DFT-r2SCAN run on (110)-oriented V₄W₅ surface (space group I4/mmm), d_slab = 13.0 Å finished: surface formation energy = 3.18 J/m^2
DFT-HSE06 run on ordered Cd₀.₄Zn₀.₆Te (space group Cm), aluminum at the cadmium position (site 2 of 2), 1/6 substitution finished: theoretical widest gap in the density of states around E_F = 1.770 eV, theoretical HOMO-LUMO gap = 0.000 eV [expt.: Cd0.4Zn0.6Te (alloy, zinc blende, F-43m): optical gap = 1.7 eV (film, direct; thermally evaporated, annealed at 400 C in Ar, UV-VIS-NIR spectroscopy)]
MACE-MPA-0 (machine-learned potential) run on Ga2AlAsTe2S (space group Cm) finished: ΔE_f = -0.48 eV per atom
TASK run on UHg₂ (space group P6/mmm) finished: magnetization M = 1.19 μ_B/atom
DFT-PBEsol run on ordered PdIn₀.₇₅Al₀.₂₅ (space group R3), zinc at the indium position, 1/12 substitution (remark: doubtful) finished: substitution energy = 0.32 eV
DFT-HSE06 run on MnPt₃O₈ (space group R3̄m) (remark: not the ground state) finished: magnetization M = 0.25 μ_B/atom
DFT (LDA) run on Ru2AuAl3 (space group P4/mmm) finished: average DOS within approximately ±0.2 eV of the Fermi level = 0.241 states/eV per atom
BLYP run on (100)-oriented Rh₅Pt₂ surface (space group I4/mmm), d_slab = 4.0 Å finished: average DOS within approximately ±0.2 eV of the Fermi level = 2.274 states/eV per atom
DFT-r2SCAN run on La₅Ta₂O₁₂ (space group C2/m) finished: mean Ta–neighbor distance (6 nearest neighbors) = 2.037 Å
r2SCAN+rVV10 run on NaLi2Sb (space group Fm-3m) (remark: doubtful: it includes the strain energy of another functional's geometry) finished: ΔE_f = -0.70 eV per atom
MACE-MPA-0 (machine-learned potential) run on TiNbCo6 (space group Fm-3m), neutral Nb vacancy, 32-atom cell, from the pure elements finished: E_f = 3.14 eV
r2SCAN0 run on hexagonal InGaO₃ (space group P6₃/mmc) finished: theoretical widest gap in the density of states around E_F = 4.374 eV, theoretical HOMO-LUMO gap = 4.374 eV [expt.: InGaO3 (β-Ga2O3 type, C2/m): band gap = 3.3 eV (approximate)]
DFT-r2SCAN run on CsK₂CoO₂ (space group I4/mmm), barium at the cesium position, 1/5 substitution finished: substitution energy = 0.60 eV
DFT-PBEsol run on SrCaAu₄Al₂ (space group C2/m) finished: volume per atom = 21.8 Å³/atom
BEEF-vdW run on Pr₂BiO₂ (space group I4/mmm) finished: magnetization M = 0.80 μ_B/atom
DFT-HSE06 run on Cd₂OS (space group Pmmn) finished: theoretical electronic band gap = 1.16 eV